Compound, Case, Method, Remark, Result
the aqueous cleavage of the In-O bond of InCl2(H2O)-OIn(OH)2(H2O) (a cluster model of In2O3) by HCl, "3 further explicit waters, etchant at 1 mol/L, its parts already together, a path on which the metal first binds the new group", r2SCAN-D4/SMD//B3LYP-D4, "this method missed its lab check; the change with temperature is unreliable; the metal has fewer neighbors than in many solids, so may react far more easily than its film; the metal may hold too few waters; ωB97M-V's barriers on metals are below measured ones; forms with a further bridge, which can be much lower, were left out", log10(k_Eyring/s⁻¹) per bond at 80 °C with 1 mol/L pre-associated etchant 7.3
wet-etch step in which HF in water breaks the Si-H bond of SiH2(OH)-H, "3 extra explicit H2O, [etchant] = 1 M, associative pathway", ωB97M-V/C-PCM//B3LYP-D4, this method missed its lab check; the change with temperature is unreliable, log10 of the Eyring rate constant per bond (s⁻¹) at 80 °C and 1 M etchant 1.6
aqueous cleavage of the Si-H bond of SiH2(CH3)-H (a cluster model of hydrogen-rich SiC or SiCO) by HF, "microsolvated by 3 additional H2O, c(etchant) = 1 mol/L, direct path without an adduct", r2SCAN-D4/SMD//B3LYP-D4, this method missed its lab check; the change with temperature is unreliable, log10 of the Eyring rate constant per bond (s⁻¹) at 80 °C and 1 M etchant -1.1
HF attack on a Ti(OH)3-OTi(OH)3 cluster representing TiO2 with Ti–O bond rupture in aqueous medium, "plus 3 explicit H2O, etchant conc. 1 M, route beginning with attachment of the incoming group to the metal", r2SCAN-D4/SMD//B3LYP-D4, "this method missed its lab check; the change with temperature is unreliable; the metal has fewer neighbors than in many solids, so may react far more easily than its film; the metal may hold too few waters; ωB97M-V's barriers on metals are below measured ones; forms with a further bridge, which can be much lower, were left out", log10 of the Eyring rate constant per bond (s⁻¹) at 80 °C and 1 M etchant 4.7
aqueous cleavage of the Si-N bond of Si(OSi(OH)3)(OH)2-NHSiH3 (a cluster model of nitride with silica on it) by HF with H3PO4, "explicit solvation by 3 extra waters, 1 molar etchant in preassociated form, associative channel", ωB97M-V/C-PCM//B3LYP-D4, this method missed its lab check; the change with temperature is unreliable; ωB97M-V's Si-N barriers are far below those from measured etch rates, log10(k_Eyring/s⁻¹) per bond at 80 °C with 1 mol/L pre-associated etchant 7.0; log10(k_Eyring/s⁻¹) per bond at 160 °C with 1 mol/L pre-associated etchant 5.8
"the aqueous oxidation of the Si-H bond of SiH-H on an edge of a ten-atom cage cut from silicon and capped with H, as on a (100) face (a cluster model of silicon) by peracetic acid with HF", "3 further explicit waters, etchant at 1 mol/L, its parts already together, one-step oxidation", PBE0-D3(BJ)/SMD//B3LYP-D4, this method missed its lab check; the change with temperature is unreliable, log10(k_Eyring/s⁻¹) per bond at 80 °C with 1 mol/L pre-associated etchant -5.0
"aqueous Sn(OH)-OSnOH + HF2⁻ reaction (Sn–O cleavage, SnO cluster model)", "plus 3 explicit H2O, etchant conc. 1 M, route beginning with attachment of the incoming group to the metal", r2SCAN-D4/SMD//B3LYP-D4, "this method missed its lab check; the change with temperature is unreliable; rough, as its top isn't a saddle; the metal has fewer neighbors than in many solids, so may react far more easily than its film; the metal may hold too few waters; ωB97M-V's barriers on metals are below measured ones; forms with a further bridge, which can be much lower, were left out", log10 of the Eyring rate constant per bond (s⁻¹) at 80 °C and 1 M etchant 9.0
H3O⁺-assisted Si–O bond cleavage by H3PO4 in the low-k organosilicate cluster model Si(CH3)(OH)2-OSi(OH)3 in aqueous solution, "explicit solvation by 3 extra waters, 1 molar etchant in preassociated form, associative channel", ωB97M-V/C-PCM//B3LYP-D4, this method missed its lab check; the change with temperature is unreliable, log10(k_Eyring/s⁻¹) per bond at 80 °C with 1 mol/L pre-associated etchant -0.7; log10(k_Eyring/s⁻¹) per bond at 160 °C with 1 mol/L pre-associated etchant -0.2
the aqueous oxidation of the Ge-Ge bond of GeH2(OH)-GeH3 (a cluster model of germanium) by peracetic acid with HF, "3 further explicit waters, etchant at 1 mol/L, its parts already together, multistep oxidation", PBE0-D3(BJ)/SMD//B3LYP-D4, this method missed its lab check; the change with temperature is unreliable; ωB97M-V's barriers for Ge and SiGe are far above those from measured etch rates, log10(k_Eyring/s⁻¹) per bond at 80 °C with 1 mol/L pre-associated etchant -2.7
cleavage of the Si–H bond in SiH(SiH3)2-H (Si cluster model) by aqueous OH⁻, "2 extra explicit H2O, [etchant] = 1 M, associative pathway", LC-ωPBE-D3(BJ)/SMD//B3LYP-D4, "this method missed its lab check; the change with temperature is unreliable; rough, as its top isn't a saddle", log10 of the Eyring rate constant per bond (s⁻¹) at 80 °C and 1 M etchant 2.9
Si(OH)3-OH + OH⁻ in water (Si-O bond cleavage), "1 extra explicit H2O, 1 M etchant, associative mechanism", PBE0-D3(BJ)/SMD//B3LYP-D4, this method missed its lab check; the change with temperature is unreliable; with so few waters the barrier may be far off, log10 of the Eyring rate constant per bond (s⁻¹) at 80 °C and 1 M etchant 4.9
aqueous cleavage of the Ge-Ge bond of Ge(OGeH3)3-GeH3 (a cluster model of germanium under its native oxide) by HF, "3 extra explicit H2O, [etchant] = 1 M, associative pathway", PBE0-D3(BJ)/SMD//B3LYP-D4, this method missed its lab check; the change with temperature is unreliable; ωB97M-V's barriers for Ge and SiGe are far above those from measured etch rates, log10 of the Eyring rate constant per bond (s⁻¹) at 80 °C and 1 M etchant -12.0